First-principles data

MgIrIn₄ [Pmma] / DFT-r2SCAN / computed band gap 0.0 eV
Sr₄CuZnW₂O₁₂ [P4/m] / r²SCAN+U / computed band gap 1.7 eV
Ba₂CeAg₂Se₅ [C2/m] / DFT-HSE06 / computed band gap 1.2 eV
wurtzite indium bismuthide / DFT-HSE06 / computed band gap 0.0 eV
Zr2CoIrAs2 [Pm] / DFT-HSE06 / computed band gap 1.5 eV
LaAsSe [P2₁/m] / r²SCAN+rVV10 / computed band gap 0.0 eV
InRuF6 [C2/m] / r²SCAN+rVV10 / computed band gap 0.9 eV
RbGdAgTe₃ [Cmcm] / r²SCAN+rVV10 / computed band gap 0.0 eV